Calculated properties

According to BEEF-vdW, tetragonal Mg-La-Cu-Zn compound MgLa₂Cu₃Zn₄ (space group P-4m2, no. 115) has a DOS within ~0.4 eV of E_F of 0.736 states/eV per atom.
According to mTASK, a neutral Sb vacancy in La2Sb (space group P4/nmm) (24-atom cell) (remark: doubtful: the run may have ended in a false, metastable or unconverged electronic or spin state) has a DOS within ~0.4 eV of E_F of 0.894 states/eV per atom.
At the r2SCAN level, an Ag_In center in rock-salt InP (space group Fm-3m, no. 225) (12.5% Ag) shows a DOS within ~0.4 eV of E_F of 0.438 states/eV per atom.
At the r²SCAN+D3(BJ) level, an Ag_Ta center (site 1 of 2) in 4Hc-TaSe₂ (1 in 12) shows a DOS within ~0.4 eV of E_F of 0.627 states/eV per atom.
According to vdW-DF-C09, F substituting for O in La4Cu2O (space group I4/mmm) (1 in 5) has a DOS within ~0.4 eV of E_F of 0.811 states/eV per atom.
At the mBEEF level, neutral antisite vanadium on the Au sublattice in tetragonal V-Mo-Au compound V₂MoAu (space group P4/mmm, no. 123) (32-atom cell) shows a DOS within ~0.4 eV of E_F of 1.037 states/eV per atom.
According to PBEsol, tetragonal La₂Co₂GeSi (space group P4mm, no. 99) has a DOS within ~0.4 eV of E_F of 0.725 states/eV per atom, a spin polarization near E_F of 13.25 % and a maximum site-projected spin moment of 0.409 Bohr magnetons.
According to r2SCAN, a neutral Fe vacancy (next to 8 Fe) in Fe5GaAl2 (space group I4/mmm) (32-atom cell) (remark: doubtful: it relaxed to a cell whose proportions differ from the given one's by over 8%) has a DOS within ~0.4 eV of E_F of 0.657 states/eV per atom, a spin polarization near E_F of -46.13 %, a M_tot per cell of 47.23 Bohr magnetons and a maximum site-projected spin moment of 2.873 Bohr magnetons.
According to HSE06, orthorhombic Ta-Re-Ir compound Ta₄Re₃Ir (space group Pmmm, no. 47) has a DOS within ~0.4 eV of E_F of 0.461 states/eV per atom, a VRH shear modulus G of 150.1 GPa, a Young's modulus (Voigt–Reuss–Hill average) of 386.7 GPa, a max. Γ phonon freq. (computed cell) of 213.8 cm^-1, a VRH Poisson's ratio of 0.288 and a longitudinal wave speed c_L in a polycrystal of 5.148 km/s.
According to PBEsol, a Mn_Ti center (4-fold site) in tetragonal BaTi₄O₆ (barium titanium oxide) (space group P4/mmm, no. 123) (1 in 12) (remark: doubtful: the cell isn't fully relaxed) has a DOS within ~0.4 eV of E_F of 0.388 states/eV per atom, a spin polarization near E_F of -5.02 %, a M_tot per cell of 1.263 Bohr magnetons and a maximum site-projected spin moment of 1.489 Bohr magnetons.
According to PBEsol, monoclinic Hf₃Ni₂SiGe₃ (space group Cm, no. 8) has a DOS within ~0.4 eV of E_F of 0.382 states/eV per atom and an energy of mixing ΔE_mix (reference states: Hf₃Ni₂Si₄ and Hf₃Ni₂Ge₄, both in space group C2/m) of 2.927 meV per atom.
According to HSE06, monoclinic Al-Cu-Ni compound Al₂₇Cu₂Ni₁₆ (space group Cm, no. 8) (middle pair) has a DOS within ~0.4 eV of E_F of 0.201 states/eV per atom.